formula & system & method & remark & fracture-surface segregation energy of an interstitial solute relative to bulk Rh, solute on the Rh side (negative if bound) [eV] \\
\hline
oxygen at the coincidence-lattice interface of rhodium (111) with the nitrogen-terminated (111) face of TiN & area per solute 1.00 nm², supercell with 16:13 surface cells, rotation angle 13.9°, in-plane strains in TiN of -0.4% and -0.4% & r2SCAN & not checked against measurements; an idealized interface, with no sites tried inside the TiN; the host has moments that may be an artifact & -3.24 \\
C at the Rh(111)/Ti(0001) coincidence interface & 1 solute per 1.00 nm², 16:13 surface unit cell match, twist angle 13.9°, Ti strain 1.6% and 1.6% & r2SCAN & not checked against measurements; an idealized interface, with no sites tried inside the Ti; a lower structure may exist; the conductor would break within itself first & -0.77 \\
O at the coincidence interface of Rh(111) with N-terminated WC-type TaN(0001) & one solute atom per 1.00 nm², matched at 16:13 surface cells, rotated by 13.9°, TaN strained by 1.5% and 1.5% & r2SCAN & not checked against measurements; an idealized interface, with no sites tried inside the TaN; the fracture surfaces are metastable; the host has moments that may be an artifact & -3.24 \\